compound; symmetry; system; lab value; method; remark; result
MnFePt3Ni3; P4mm; -; -; r2SCAN; -; magnetic moment 1.29 μB/atom
YSn2; Cmce; -; -; PBEsol; -; volume per atom 25.9 A^3/atom
InGaAl2O6; R3; +2.4% uniaxial strain along [0001]; -; PBEsol; -; CBM effective mass 0.30 m_0
Ni4AgCuSn2; R-3m; -; -; PET-OMat-S (machine-learned potential); -; enthalpy of formation -0.09 eV per atom
ordered Mg0.6Zn0.4O; R-3m; uniaxial strain ∥ [0001]: +1.5%; -; LDA; -; CBM effective mass 0.28 m_0
HfSiC2; P3m1; -; -; MACE-MPA-0 (machine-learned potential); -; frequency of the lowest Γ-point optical mode (negative values denote imaginary frequencies) -206.4 cm⁻¹
WMo3S6Se2; Cm; (100) biaxial strain, ε∥ = +4.5%, ε⊥ = 0; -; r²SCAN+D3(BJ); -; "energy difference ΔE with respect to the unstrained lattice 59.39 meV/atom; mean in-plane stress σ∥ (positive = tensile) 10.64 GPa"
CuScO2; P63/mmc; in the unit cell of CuGaO2; -; PBEsol; -; "mean nearest-neighbor separation 1.843 Å; mean distance d_avg of the 6 nearest atoms from the Sc site 2.026 Å"
Li5InP; P4/mmm; -; -; PET-OMat-S (machine-learned potential); -; volume per atom 17.8 A^3/atom
Ge-II; -; -; Ge (diamond, Fd-3m): highest zone-centre phonon = 300.6 cm⁻¹ (Raman); PET-OMat-S (machine-learned potential); without LO-TO splitting; maximum zone-center phonon frequency (no LO-TO splitting) 160 cm⁻¹
6H-SiC; P63mc; uniaxial strain ∥ [0001]: -1.5%; unstrained SiC (α (mainly 6H), P63mc): band gap = 2.86 eV (298 K); r²SCAN+D3(BJ); -; theoretical band gap Eg 2.33 eV
BePbF4; Pnma; at 2 GPa; -; HSE06@PBE; -; theoretical band gap Eg 6.57 eV